DFT results

Mg2NiS3O (space group Amm2) | TPSS (remark: doubtful: it includes the strain energy of another functional's geometry) | E_mix (ref. Mg2NiO4 and Mg2NiS4, both Cmmm): 89.09 meV atom⁻¹